First-principles data

Crystal & Space group & System & Functional & Remark & Result \\
\hline
[VO(OH)3](aq) + C6H6O2(aq) = [VO(C6H5O2)(OH)2](aq) + H2O & - & ligand, in any protonation state: catecholate & PBE0-D3(BJ)/SMD//B3LYP-D4 with 12 explicit outer waters & not checked against measurements, and ωB97M-V/SMD's mean absolute error on binding constants is 1.8 log units & log10 equilibrium constant (25 °C) 0.7 \\
surface reaction Pt(CH3C(O)CHC(CH2)O)_ads → Pt_ads + CH3C(O)CHC(CH2)O_ads on Pt(111) & - & - & harmonic transition-state theory on rev-vdW-DF2 & this method missed its lab check on barriers & log10 of the forward rate coefficient in s⁻¹ at 200 °C 3.5; log10 of the forward rate coefficient in s⁻¹ at 300 °C 5.2; log10 of the forward rate coefficient in s⁻¹ at 400 °C 6.5; lg(k_rev/s⁻¹) at 300 °C, site-normalised, unit coverages 9.4 \\
the Σ11 (332)[1-10] symmetric tilt grain boundary in diamond-cubic Ge & - & - & DFT-r2SCAN & not checked against measurements; may not be converged; may depend on the cell's size & work of separation (W_sep) 2.08 J m⁻² \\
amorphous SiO2 with 4.1 OH groups per square nanometer & - & reaction O-H* + SiH3(NSi2H6) → O-SiH3* + disilazane (first ligand exchange), periodic surface cell, 1.45 nm² & r2SCAN+rVV10 & one patch of a glass that a learned potential made & d(H–N) at the TS (bond formed) 1.04 Å; d(Si–O) at the TS (bond formed) 2.32 Å; d(H–O) at the TS (bond formed) 1.18 Å; transition-state interatomic distance of the O–H bond broken in the reaction, smaller of two values 1.21 Å; transition-state interatomic distance of the O–H bond broken in the reaction, larger of two values 1.84 Å; TS bond length of the Si–N bond that is cleaved 1.86 Å \\
free-standing HfO2 slab (parent phase: polar orthorhombic Pca21, orientation: (001), cation layers: 6) & - & polar axis ∥ c, per 1×2 cell of 52 Å²: 2 OH⁻ on the positive face, 2 H⁺ on the negative face, 1 Be-for-Hf substitutions, 1 O vacancy, with Be in the surface cation layer at the positive end of the polarization & r2SCAN+rVV10 & not checked against measurements; includes a lasting rearrangement of the host; sensitive to the arrangement of H & doping-induced change in the vacuum level difference (positive polar surface minus negative polar surface) 0.22 eV \\
B-doped SiGe (F-43m, 3.7×10²⁰ cm⁻³, 1.56% of Si sites substituted) & - & atomically ordered alloy, neutral dopants on a regular lattice, r2SCAN cell of the dopant-free crystal, SOC off & LAK on r2SCAN geometries & the same calculation in HSE06 missed its lab check & hole optical effective mass 0.315 m_e; unscreened free-carrier plasma energy 1.27 eV \\
the gas-phase reaction TiCl4(NCMe) → TiCl4 + MeCN & - & NCMe: acetonitrile & PBE0-D3(BJ) & not checked against measurements & bond dissociation enthalpy at 298 K 35.0 kJ mol⁻¹; reaction entropy change at 298 K, 1 bar 136 J/(mol K) \\
the reaction CH3NH2* → CH2NH2* + H* on Rh(111) & - & - & optB88-vdW//rev-vdW-DF2 & not checked against measurements & reaction energy for separately adsorbed reactants and products -0.01 eV \\
initially clean AlN(10-10) with 2.2 adsorbed HF molecules per nm² & - & 0.93 nm^2 surface supercell & r2SCAN+rVV10 & - & Q_Bader (mean) of added F bound to 1 Al -0.90 e; d_F-Al (avg.), added F bound to 1 Al 1.675 Å \\
monoclinic HfO2 & P21/c & Na on Hf's site, net spin 1 μB at charge 0 and 0 μB at charge -1, in a metastable form at charge -1 & DFT-r2SCAN & - & mass-weighted lattice relaxation ΔQ between the 0 and -1 charge states 4.54 amu^½ Å; largest atomic displacement between the 0 and -1 charge states 0.63 Å \\
gas-phase ion-pair dissociation e⁻ + PH2F → PHF⁺ + H⁻ + e⁻ & - & - & PBE0-D3(BJ)//ωB97X-D3(BJ) & not checked against measurements & 0 K thermochemical limit for the reaction 12.12 eV \\
beta-Si3N4 & P63/m & Sb on N's site, charge -3, spin 1/2, on the N site with 3 Si at a mean 1.74 Å, about C1 symmetry, nucleus: Si with 3 N at 1.82 to 1.84 Å and 1 Si at 2.40 Å, 3.04 Å from the atom with the most spin & r2SCAN on HSE06 geometries & this charge is never the stable one; the isotropic part lacks core polarization & isotropic part of the ²⁹Si hyperfine tensor -40.5 MHz; ²⁹Si anisotropic hyperfine parameter b (with A∥ = a + 2b) -10.6 MHz \\
initially bare W(110), after adsorbing 1.2 O per nm² & - & removal of one surface atom as W(g), 0.85 nm² cell & r2SCAN+rVV10 & not checked against measurements; an upper bound & removal energy at the easiest site found, with any ligands taken from the surface 9.70 eV \\
the reaction Co(tmeda)* → Co* + tmeda* on Si-terminated CoSi2(111) precovered with 16.1 Si per nm² & - & 1.12 nm² cell, tmeda: tetramethylethylenediamine & harmonic transition-state theory on r2SCAN+rVV10//rev-vdW-DF2 & the same calculation in rev-vdW-DF2 missed its lab check on clean surfaces' barriers & log10 of the forward rate coefficient in s⁻¹ at 200 °C 0.9; log10 of the forward rate coefficient in s⁻¹ at 300 °C 3.4; log10 of the forward rate coefficient in s⁻¹ at 400 °C 5.1; lg(k_rev/s⁻¹) at 300 °C, site-normalised, unit coverages 9.0 \\
gaseous [LuCl3]2 & - & - & PBE0-D3(BJ) & - & minimum Lu-Cl distance from the central atom to a ligand 2.378 Å; maximum centre–ligand Lu–Cl bond distance 2.577 Å; central Lu atomic charge from intrinsic atomic orbitals 1.07 e; Bader charge of the central Lu atom 2.10 e; central atom–central atom distance 3.766 Å \\
Si(nPr)(OMe)3 adsorbed on bare Ru(0001) & - & non-dissociative adsorption, θ = 0.63 nm⁻² & rev-vdW-DF2 & the same calculation in r2SCAN+rVV10 missed its lab check & binding energy to the surface (negative if bound) -1.53 eV \\